Computed values

At the r2SCAN level, Pb4Ti2Ta2O13 (Imm2) shows an effective mass of electrons along the crystallographic b axis of 0.36 m₀, an a-axis electron effective mass of 0.37 m₀ and an electron effective mass along c of 0.41 m₀.
According to r2SCAN, LiMnS2 (Pnnm) has an electron effective mass along c of 0.60 m₀, an effective mass of electrons along the crystallographic b axis of 4.3 m₀ and an a-axis electron effective mass of 6.7 m₀.
According to r2SCAN, Tl2Pt3SnS6 (P-3m1) has a me* in the ab plane of 0.35 m₀ and an electron effective mass along c of 0.63 m₀.
At the r2SCAN+rVV10 level, BiAsSe3 (P2_1/m) shows an electron effective mass at 10° from the c axis of 0.17 m₀, an effective mass of electrons along the crystallographic b axis of 0.70 m₀ and a conduction-band effective mass 10° off the bc-plane normal of 0.93 m₀.
According to r2SCAN+rVV10, BiMgInCl6 (P-31c) has a me* in the ab plane of 0.86 m₀ and an electron effective mass along c of 1.4 m₀.
At the r2SCAN+rVV10 level, HgGa2Se3S (P1) shows an effective electron mass at 15° to the [1−10] direction of 0.14 m₀, an effective electron mass at 13° to the [110] direction of 0.15 m₀ and an electron effective mass at 8° from c* of 0.24 m₀.
According to r2SCAN, MgAlO(AsO4) (C2/c) has an effective mass of electrons along the crystallographic b axis of 0.42 m₀, a conduction-band effective mass 7° off the bc-plane normal of 0.45 m₀ and an electron effective mass at 7° from the c axis of 0.49 m₀.
At the r2SCAN level, BaSrCaWO6 (Cm) shows an effective mass of electrons along the crystallographic b axis of 0.88 m₀, an electron effective mass at 6° from the c axis of 0.99 m₀ and a conduction-band effective mass 6° off the bc-plane normal of 1.5 m₀.
According to r2SCAN, Ra3Si6O12N2 (P-3) has a me* in the ab plane of 0.43 m₀ and an electron effective mass along c of 0.40 m₀.
According to r2SCAN+rVV10, RbGaZrBr6 (P-31c) has a me* in the ab plane of 12 m₀ and an electron effective mass along c of 18 m₀.
At the r2SCAN level, Sr6Ir(CN2)2N3 (P2_12_12) shows an a-axis electron effective mass of 5.3 m₀, an electron effective mass along c of 11 m₀ and an effective mass of electrons along the crystallographic b axis of 13 m₀.
At the r2SCAN level, K6InF12 (R-3) shows a me* in the ab plane of 15 m₀ and an electron effective mass along c of 13 m₀.
At the r2SCAN+rVV10 level, SnN2F4 (P-1) shows an a-axis electron effective mass of 0.60 m₀ and an effective mass of electrons along the crystallographic b axis of 0.78 m₀.
According to r2SCAN, ScPuO3 (Pnma) has an effective mass of electrons along the crystallographic b axis of 2.5 m₀, an a-axis electron effective mass of 5.6 m₀ and an electron effective mass along c of 6.6 m₀.
At the r2SCAN+rVV10 level, Cs4AuI2Cl (P2/m) shows an effective electron mass at 2° to the [101] direction of 0.44 m₀, an effective mass of electrons along the crystallographic b axis of 0.55 m₀ and an effective electron mass at 2° to the [10−1] direction of 5.1 m₀.
At the r2SCAN+rVV10 level, Ag2CdSBr2 (Cmc2_1) shows an effective mass of electrons along the crystallographic b axis of 0.20 m₀, an a-axis electron effective mass of 0.22 m₀ and an electron effective mass along c of 0.26 m₀.